near-interface hydrogen interstitial in HfO2/SiO2/strained Si0.75Ge0.25(001) (lattice-matched in plane to Si), 1.3 Å into amorphous SiO2 from interface 1, the upper Si0.75Ge0.25(001) face against SiO2, bonded to 1 Si at charge +1 and to 1 Si at charge -1 by TASK (remark: one site in one model; one charge is only metastable; its rebonding leaves an atom further out short of a bond; not converged with the cell's size; the same calculation in HSE06 missed its lab check) -> transition level above valence band of Si0.75Ge0.25 (+1/-1) -0.11 eV
Al2O3/In0.5Ga0.5As(001) stack (As-terminated substrate), O atom (bonded to 3 Al at 1.76 to 1.87 Å; 3.2 Å from the defect's centre; 5.0 Å into the amorphous Al2O3 from the interface) at an O vacancy (charge 0; 2.8 Å into the amorphous Al2O3 from the interface) in a stack by PBEsol ΔSCF on HSE06 geometries (remark: atoms' shifts narrowly missed their lab check; one small model of the interface; the alloy is an ordered stand-in) -> final-state (screening) part of the O 1s shift (relative to the same atom without the defect) -0.14 eV
C (Fd-3m), vacancy of C next to interstitial H, net spin 2 μB at charge -1 and 1 μB at charge -2 by DD-r2SCAN + one-dimensional multiphonon theory with HSE06 coupling (remark: from an extrapolated curve; other routes probably dominate; such values missed their lab check badly, and real capture can be far faster) -> direct multiphonon capture cross-section at 300 K (electron capture at charge -1) 1.1e-23 cm²
H-covered AlN(000-1), reaction Zn(C2H5)2(g) + H* → ZnC2H5* + C2H6(g) (exchange with a surface group; the molecule's C atom bonds to the surface group's H atom, and the rest of the molecule stays on the surface) at a surface N atom, H on three top atoms in four, 1.00 nm² cell by r2SCAN+rVV10 (remark: not checked against measurements) -> activation barrier (from the adsorbed state) 1.06 eV, transition-state energy (relative to the separated reactants) -0.17 eV, reverse barrier (from the adsorbed products) 1.11 eV, overall barrier (largest rise from any state to a later one, desorption included) 1.06 eV